Task: estimate the r2SCAN+D3(BJ)-ATM result for Bi_Zr in scheelite zirconium germanate (x_Bi = 25%).
Answer: maximum local spin moment 0.170 μ_B

Q: What does r2SCAN meta-GGA give for VNi₂Al (P4/mmm) (remark: doubtful: it includes the strain energy of another functional's geometry)?
A: The formation enthalpy is -0.39 eV/atom.